When the Ge-Ga pair (Ge<sub>Zr</sub>–Ga<sub>Zr</sub>) in monoclinic zirconium(IV) oxide in P2<sub>1</sub>/c (charge 0, spin 1/2, about C1 symmetry, nucleus: Zr with 7 O at 2.09 to 2.25 Å, 3.36 Å from the atom with the most spin) is calculated with DD-PBE0 on HSE06 geometries (remark: a lower, rearranged state exists), the quadrupole coupling eQVzz/h of ⁹¹Zr is -24.1 MHz and the net spin on the atom (in its Voronoi cell) is -0.004 electrons.

When the Sr-F pair (Sr<sub>Hf</sub>–F<sub>O</sub>) in HfZrO<sub>4</sub> (hafnium zirconate) in Pc (polar orthorhombic phase, Hf and Zr in alternate (001) planes, charge 0, spin 1/2, on the O site with 2 Hf and 1 Zr at a mean 2.11 Å, about C1 symmetry, nucleus: Zr with 7 O at 2.06 to 2.21 Å, 3.18 Å from the atom with the most spin) is calculated with DD-PBE0 on HSE06 geometries (remark: this charge is never the stable one; the defect's images may have set the spin's place), the quadrupole coupling eQVzz/h of ⁹¹Zr is 19.6 MHz and the net spin on the atom (in its Voronoi cell) is -0.006 electrons.

When the Zr-Hf pair (Zr<sub>Al</sub>–Hf<sub>Al</sub>) in corundum (aluminum(III) oxide) (charge +1, spin 1/2, about C3 symmetry, nucleus: Zr with 6 O at 2.02 to 2.18 Å, part of the defect and with the most spin) is calculated with HSE06 (remark: not checked against measurements), the quadrupole coupling eQVzz/h of ⁹¹Zr is -15.8 MHz and the field-gradient asymmetry η is 0.00.

We ran PBEsol on HSE06 geometries on the Zr-Ta pair (Zr<sub>Hf</sub>–Ta<sub>Hf</sub>) in HfO<sub>2</sub> (hafnium(IV) oxide) in Pca2<sub>1</sub> (charge 0, spin 1/2, about C1 symmetry, nucleus: Zr with 7 O at 2.04 to 2.28 Å, part of the defect, 3.77 Å from the atom with the most spin) (remark: not checked against measurements; the electron may be partly the host's own) and found that its quadrupole coupling eQVzz/h of ⁹¹Zr is 17.4 MHz.